{"formula": "F⁻-induced Si–C bond scission in Si(OH)3–CH3 (low-k SiCOH cluster model) in aqueous solution", "case": "4 extra explicit H2O, [etchant] = 1 M, associative pathway", "xc": "ωB97M-V/C-PCM//B3LYP-D4", "remark": "this method missed its lab check", "Δ‡G at 25 °C (greatest increase from the reactants or any preceding local minimum) [kJ mol⁻¹]": 154.6, "base-10 logarithm of the per-bond Eyring rate in s⁻¹ at 25 °C and an etchant concentration of 1 mol L⁻¹": -14.3}
{"formula": "a free-standing (-111) film of 6 cation layers cut from monoclinic (P21/c) Hf0.5Zr0.5O2", "case": "Hf and Zr in alternate planes, bare, doped with 2 Dy for Hf and 1 O vacancy per 44 Å² cell, dopants in the outermost cation layer", "xc": "LDA on r²SCAN+rVV10 geometries", "remark": "not checked against measurements", "E_sol(Dy) per Dy, bixbyite Dy2O3 absorbed, monoclinic HfO2 expelled [eV per Dy]": -0.392, "vacuum-level offset of the doped film minus that of the undoped film (dopant-side face relative to the opposite face) [eV]": -1.04}
{"formula": "Ta at the coincidence interface of Rh(111) with N-terminated TiN(111)", "case": "substituting for Rh 1.0 Å from the interface plane, one solute atom per 1.00 nm², matched at 16:13 surface cells, rotated by 13.9°, TiN strained by -0.4% and -0.4%", "xc": "r²SCAN", "remark": "not checked against measurements; an idealized interface, with no sites tried inside the TiN", "E_seg relative to a substitutional site in bulk Rh (negative if bound) [eV]": -0.14}
{"formula": "bond-breaking step H2O2* → OOH* + hydrogen adatom on molybdenum (110) with a preadsorbed N(CH3)2 density of 4.5 nm⁻²", "case": "lateral cell area: 1.12 nm²", "xc": "RPBE//rev-vdW-DF2", "remark": "not checked against measurements", "reaction energy with each species adsorbed separately [eV]": 0.28}